DFT results

Within LAK on r²SCAN geometries, an O atom (bonded to 2 In and 1 Ga; 2.54 Å from the defect) at interstitial H (charge +1; as a hydroxyl; nearest metals In at 2.7 Å, In at 2.7 Å, Ga at 2.9 Å, In at 3.6 Å and Ga at 4.0 Å) in low-density non-crystalline InGaZnO4 (mass density 5.53 g/cm³) (remark: such values missed their lab check; a learned potential made the glass) is found to have a quadrupole coupling C_Q of ¹⁷O of 4.03 MHz.